## MgMn3Se2Te2 (space group P3m1)
PET-OMat-S (machine-learned potential) results
ΔH_f: -0.4 eV atom⁻¹

## Co1 Mg1 Mn2 (space group No. 216)
SOGGA results
remark: not the ground state
ΔH_f: 0.4 eV atom⁻¹

## I3 N3 W2 (space group No. 6)
r2SCAN-L results
remark: doubtful: it includes the strain energy of another functional's geometry
ΔH_f: -0.2 eV atom⁻¹

## Co2AlSn2 (space group P-3m1)
RPA@r2SCAN results
ΔH_f: -0.2 eV atom⁻¹

## C1 Cr1 Ga1 V1 (space group No. 156), 33% unlike-species pairs, P3m1 ordering
MACE-MPA-0 (machine-learned potential) results
ΔH_f: -0.4 eV atom⁻¹

## Mg8SSe7 (space group P3m1)
DFT (PBEsol) results
ΔH_f: -1.2 eV atom⁻¹

## S3 Sb4 (space group No. 166)
DFT (LDA) results
remark: doubtful: it includes the strain energy of another functional's geometry
ΔH_f: -0.2 eV atom⁻¹

## Ag5 Cu1 La4 (space group No. 38)
DFT (r2SCAN) results
ΔH_f: -0.2 eV atom⁻¹

## Cu1 Ge2 Lu1 Ni1 (space group No. 119)
MACE-MPA-0 (machine-learned potential) results
ΔH_f: -0.5 eV atom⁻¹

## Ga6 S3 Se2 Te1 (space group No. 156)
r2SCAN+D3(BJ) results
ΔH_f: -0.7 eV atom⁻¹

## Br5 Cs2 O1 Ta1 (space group No. 107)
DFT (r2SCAN) results
ΔH_f: -1.9 eV atom⁻¹

## chalcopyrite copper gallium disulfide (space group No. 122)
PET-MAD-S 1.6+D3(BJ) (machine-learned potential) results
ΔH_f: -0.8 eV atom⁻¹

## Ca4 Mg1 O6 Sr1 (space group No. 12)
DFT (r2SCAN) results
ΔH_f: -3.1 eV atom⁻¹

## Co2 Ti2 Y1 (space group No. 139)
RPA@r2SCAN results
remark: doubtful: it includes the strain energy of another functional's geometry
ΔH_f: -0.2 eV atom⁻¹

## Pd3 S8 Ta2 (space group No. 164)
optB88-vdW results
remark: doubtful: it includes the strain energy of another functional's geometry
ΔH_f: -0.8 eV atom⁻¹

## CCl2Se4 (space group Pna21)
r2SCAN+rVV10 results
remark: doubtful: it includes the strain energy of another functional's geometry
ΔH_f: 0.0 eV atom⁻¹

## N4 Nb1 O2 Ta1 Y2 (space group No. 6)
MACE-MPA-0 (machine-learned potential) results
ΔH_f: -1.9 eV atom⁻¹

## TiWNiCu (space group Pm)
hybrid DFT (HSE06) results
remark: doubtful: it includes the strain energy of another functional's geometry
ΔH_f: 0.0 eV atom⁻¹

## In7 P6 Sb1 (space group No. 8)
BEEF-vdW results
remark: doubtful: it includes the strain energy of another functional's geometry
ΔH_f: -0.2 eV atom⁻¹

## Fe1 Mn2 Si1 (space group No. 139)
RPA@PBEsol results
remark: doubtful: it includes the strain energy of another functional's geometry
ΔH_f: -0.2 eV atom⁻¹

## Al2 Cu4 Ru1 (space group No. 107)
hybrid DFT (HSE06) results
remark: doubtful: it includes the strain energy of another functional's geometry
ΔH_f: 0.1 eV atom⁻¹

## Pd1 Si1 Zr1 (space group No. 62)
rSCAN results
remark: doubtful: it includes the strain energy of another functional's geometry
ΔH_f: -1.0 eV atom⁻¹

## Lu2ScAlO6 (space group C2/m)
hybrid DFT (HSE06) results
ΔH_f: -3.5 eV atom⁻¹

## MoV3S6Se2 (space group C2/m)
DFT (PBEsol) results
ΔH_f: -0.8 eV atom⁻¹